Zn2GeSiN4 [I-4], In substituting for Ge, 1 in 4
functional: PET-OMat-S (machine-learned potential)
ΔE_sub: 2.17 eV

In2B2As3Sb [Cm, #8]
functional: MACE-MPA-0 (machine-learned potential)
remark: doubtful: it relaxed to a cell whose proportions differ from the given one's by over 8%
softest optical mode frequency at q = 0 (negative if unstable): 36.81 cm^-1

yttrium telluride Y5Te [P4/mmm, #123]
functional: PBEsol
formation energy: -0.39 eV/atom

strontium beryllium nitride SrBe2N2 [I4/mcm, #140], (1 0 0) surface plane, t_film = 11.2 Å
functional: HSE06
mean nearest-neighbour distance: 1.781 Å
slab thickness between the outermost nuclei: 10.04 Å
minimum nearest-neighbour distance: 1.497 Å

anti-NiAs-type niobium nitride, Co dopant on a Nb site, 1 in every 24 substituted
functional: r²SCAN
density of states N(E) averaged over approximately EF ± 0.4 eV: 0.212 states/eV per atom
spin polarization around the Fermi energy: 0.20 %
net magnetic moment of the simulation cell (spin only): 2.768 μB
largest on-site spin moment: 2.227 μB

CaRh3Ga2 [P6/mmm], neutral Rh vacancy, 36-atom cell, from the pure elements
functional: MACE-MPA-0 (machine-learned potential)
energy of formation: 1.23 eV

FeSi [Pm-3m], Os substituting for Fe, 12.5% Os
functional: vdW-DF2
density of states N(E) averaged over approximately EF ± 0.4 eV: 0.414 states/eV per atom

CuAl4 [I4/mmm]
functional: PET-MAD-S 1.6 (machine-learned potential)
formation energy: -0.08 eV/atom

Y6RuGa2 [P31m], neutral Ru-on-Ga antisite, 27-atom cell, from the pure elements
functional: HSE06
remark: doubtful: it includes the strain energy of another functional's geometry
energy of formation: 1.07 eV

intermetallic Zr4Ru [I4/m, #87]
functional: PBEsol+DMFT
max. long-lived d moment (PM state): 0.092 μB
instantaneous d-shell moment (maximum over sites): 1.483 μB

CuB2C8N8, sheet
functional: r²SCAN+D4
formation energy: 0.34 eV/atom

copper germanide (Cu3Ge) [P63/mmc, #194], neutral Cu on the Ge site, 24-site supercell, μ_Cu at the Cu-rich limit
functional: MACE-MPA-0 (machine-learned potential)
energy of formation: -0.04 eV

HfMn2P2 [I4/mmm], (100) surface, 5.7 Å film
functional: PET-OMat-S (machine-learned potential)
surface energy: 2.16 J/m²

magnesium tungsten oxide MgW2O6 [Pmn21, #31], Li dopant on a Mg site, 1 in every 4 substituted
functional: HISS
density of states N(E) averaged over approximately EF ± 0.4 eV: 0.229 states/eV per atom

intermetallic Sc4Pt3Ga(11-20) [R-3m, #166], t_film = 11.6 Å
functional: WC
density of states N(E) averaged over approximately EF ± 0.2 eV: 0.626 states/eV per atom

magnesium cadmium telluride MgCd6Te7 [Cm, #8], Sb dopant on a Cd site (site 3 of 3), 1 in every 12 substituted
functional: DD-r²SCANH
calculated largest gap near EF: 1.357 eV
calculated energy gap between occupied and unoccupied states: 1.357 eV
net magnetic moment of the simulation cell (spin only): 1 μB
largest on-site spin moment: 0.436 μB